First-principles data

| compound | symmetry | system | functional | remark | total energy minus that of the P3m1 configuration in which 40% of pairs are unlike [meV/atom] |
|---|---|---|---|---|---|
| MoNbSi2C4 | P3m1 | P3m1 ordered phase, 20% dissimilar pairs | HSE | doubtful: it includes the strain energy of another functional's geometry | -108.5 |